Task: estimate the HSE result for the Al2MgS4 (0001) surface (R-3m) (S termination above Al, from the bulk band edges).
Answer: ionization energy 6.0 eV

Task: estimate the HSE result for the SnBa3P3 (100) surface (P2_1/c) (half a layer of Ba termination above P, from the bulk band edges).
Answer: ionization energy 2.2 eV

Q: What does HSE give for the Bi4O7 (110) surface (P-1) (Bi termination above O, from the bulk band edges)?
A: The ionization energy is 5.3 eV.

Q: What does r²SCAN give for the CuCa2F8 (110) surface (C2/m) (F termination above Cu, from the bulk band edges) (remark: The electron affinity lies outside the usual range, so it may be wrong)?
A: The ionization energy is 10.2 eV.